{"compound": "CrMg₃Pt₁₂", "space_group": "P4/mmm", "system": "Zn replacing Mg (site 1 of 2), 1 in 6", "method": "PBEsol+DMFT", "largest persistent d-electron local moment in the paramagnet [Bohr magnetons]": 3.708, "largest instantaneous d-electron local moment [Bohr magnetons]": 3.908}
{"compound": "B₃N₂P(100) surface", "space_group": "I4̄m2", "system": "5.5 Å film", "method": "r2SCAN", "mean NN distance [angstrom]": 1.577, "vertical distance between the film's topmost and bottommost nuclei [angstrom]": 4.585, "minimum interatomic distance [angstrom]": 1.478}
{"compound": "In₈Sr(100) surface", "space_group": "I4/mmm", "system": "9.8 Å film", "method": "r2SCAN+D4", "remark": "doubtful: the cells may differ in a second way, such as a distortion that only some of them made, so their differences needn't come from the stated change", "DOS near E_F (about ±0.2 eV) [states/eV per atom]": 0.466}
{"compound": "Ca₂MnSe₃", "space_group": "Cmcm", "system": "Ga replacing Mn, 1 in 6", "method": "r2SCAN0", "calculated energy gap between occupied and unoccupied states [eV]": 1.758, "net magnetic moment of the simulation cell (spin only) [Bohr magnetons]": 24, "maximum atom-resolved spin moment [Bohr magnetons]": 4.451}
{"compound": "Ag₄Ba₃Sn₂(010) surface", "space_group": "C2/m", "system": "7.2 Å film", "method": "LDA", "remark": "doubtful: it includes the strain energy of another functional's geometry", "surface energy [J/m2]": 0.91}
{"compound": "AgGa₂Pt₂(100) surface", "space_group": "P4/mbm", "system": "11.1 Å film", "method": "HISS", "work function [eV]": 5.10}
{"compound": "NSc₂SnTi", "space_group": "P4/mmm", "system": "vanadium replacing Sc, 1 in 12", "method": "HSE06", "energy of substitution [eV]": -1.28}
{"compound": "V2GaC", "space_group": "P63/mmc", "system": "(10-10) surface, 5.0 Å film", "method": "r2SCAN+SOC", "work function [eV]": 4.49}
{"compound": "Cu₂Pt₂Y", "space_group": "I4/mmm", "method": "HSE06", "remark": "doubtful: it includes the strain energy of another functional's geometry", "ΔH_f [eV/atom]": -0.67}
{"compound": "FH₂K₃", "space_group": "Immm", "method": "PBEsol", "electron effective mass [m₀]": 0.68}
{"compound": "AgAs₂", "space_group": "P2₁/c", "system": "Au replacing Ag, 1 in 8", "method": "r2SCAN", "energy of substitution [eV]": 0.05}
{"compound": "Co₂Y₂Zr(100) surface", "space_group": "Immm", "system": "3.8 Å film", "method": "r2SCAN", "mean NN distance [angstrom]": 2.521, "vertical distance between the film's topmost and bottommost nuclei [angstrom]": 2.792, "minimum interatomic distance [angstrom]": 2.282}
{"compound": "rhombohedral DyFO(0001) surface", "system": "12.6 Å film", "method": "PBEsol", "mean NN distance [angstrom]": 2.299, "vertical distance between the film's topmost and bottommost nuclei [angstrom]": 10.86, "minimum interatomic distance [angstrom]": 2.250}
{"compound": "Ni₂Si₄Zr₃", "space_group": "C2/m", "method": "r2SCAN-L", "remark": "doubtful: it includes the strain energy of another functional's geometry", "ΔH_f [eV/atom]": -0.79}
{"compound": "Al₃CaFe₂", "space_group": "Cmcm", "system": "neutral Al vacancy (8-fold site), 24-atom cell", "method": "HSE06", "DOS near E_F (about ±0.4 eV) [states/eV per atom]": 0.337, "degree of spin polarisation around E_F [%]": -1.77, "net magnetic moment of the simulation cell (spin only) [Bohr magnetons]": 18.89, "maximum atom-resolved spin moment [Bohr magnetons]": 2.653}
{"compound": "O₂Ru(100) surface", "space_group": "C2/m", "system": "20.7 Å film", "method": "r2SCAN", "surface energy [J/m2]": 1.27}
{"compound": "CaMgO₆Ru₂", "space_group": "P312", "method": "HSE06", "remark": "not the ground state; doubtful", "Γ-point frequency of the computational cell's topmost phonon branch [cm^-1]": 704.8, "alloy formation enthalpy from the P6322 parent compounds CaRuO₃ and MgRuO₃ [meV atom⁻¹]": -73.43}
{"compound": "Bi₂Li₃Tb", "space_group": "P3̄m1", "method": "vdW-DF2", "calculated VBM–CBM gap [eV]": 0.00}
{"compound": "Ba₃Sn₂(100) surface", "space_group": "P4₃2₁2", "system": "13.1 Å film", "method": "MACE-MPA-0+D3(BJ) (machine-learned potential)", "surface energy [J/m2]": 0.62}
{"compound": "CsGeBrI2", "space_group": "P1", "system": "neutral I-on-Ge antisite, 30-atom cell, from the pure elements", "method": "r2SCAN", "remark": "doubtful: it includes the strain energy of another functional's geometry", "formation energy E_f [eV]": 1.60}
{"compound": "ordered Hf₀.₅Zr₀.₅TaGe", "space_group": "I4mm", "system": "neutral antisite Zr on the Ta sublattice, 30-atom cell", "method": "BEEF-vdW", "DOS near E_F (about ±0.4 eV) [states/eV per atom]": 0.538}
{"compound": "BLaPt₃", "space_group": "P4mm", "system": "Au replacing Pt (9-fold site), 5.56% Au", "method": "HSE06", "DOS near E_F (about ±0.4 eV) [states/eV per atom]": 0.205}
{"compound": "Hg₂PdZr", "space_group": "P4/mmm", "method": "MACE-MPA-0 (machine-learned potential)", "remark": "doubtful: it relaxed to a cell whose proportions differ from the given one's by over 8%", "c44 [GPa]": 40.20, "alloy formation enthalpy from the P4/mmm parent compounds ZrHg and PdHg [meV atom⁻¹]": 25.36, "Hill-averaged Poisson ratio": 0.385}
{"compound": "Hf₂PtV₃", "space_group": "R3̄m", "system": "neutral Pt vacancy, 24-atom cell, from the pure elements", "method": "TM", "remark": "doubtful: the cell isn't fully relaxed", "formation energy E_f [eV]": 5.70}
{"compound": "Fe₄Ge₂Lu(100) surface", "space_group": "P4₂/mnm", "system": "7.0 Å film", "method": "r2SCAN", "remark": "doubtful", "work function [eV]": 4.57}
{"compound": "Al₂MnPd(110) surface", "space_group": "P4/mmm", "system": "8.0 Å film", "method": "TM", "DOS near E_F (about ±0.2 eV) [states/eV per atom]": 0.483, "degree of spin polarisation around E_F [%]": -21.45, "maximum atom-resolved spin moment [Bohr magnetons]": 3.107}
{"compound": "GaIr₂SiY(100) surface", "space_group": "P4/nmm", "system": "8.1 Å film", "method": "HSE06", "work function [eV]": 4.14}
{"compound": "GdPt2In", "space_group": "P63/mmc", "method": "PBEsol", "DOS near E_F (about ±0.2 eV) [states/eV per atom]": 0.526, "degree of spin polarisation around E_F [%]": -1.50, "maximum atom-resolved spin moment [Bohr magnetons]": 7.005}
{"compound": "AsLaZr", "space_group": "P4/nmm", "system": "neutral antisite La on the Zr sublattice, 24-atom cell", "method": "r2SCAN", "DOS near E_F (about ±0.4 eV) [states/eV per atom]": 0.840}
{"compound": "AlBN₂(010) surface", "space_group": "Pc", "system": "11.3 Å film", "method": "LDA", "CBM depth below vacuum [eV]": 2.39}
{"compound": "chalcopyrite GeP₂Zn", "system": "B replacing Ge, 1 in 8", "method": "PBEsol", "energy of substitution [eV]": 0.75}
{"compound": "Ti3VC2P2", "space_group": "P3m1", "system": "neutral V-on-Ti antisite (site 3 of 3), 32-atom cell", "method": "LDA", "DOS near E_F (about ±0.4 eV) [states/eV per atom]": 0.466}